Calculated properties

Calculations on Ba2Ge3AsF2 (P4mm) with PBEsol yield a formation energy of -1.68 eV per atom.
Calculations on Li11Si6As5Te22 (C2) with r2SCAN+rVV10 yield a formation energy of -0.45 eV per atom.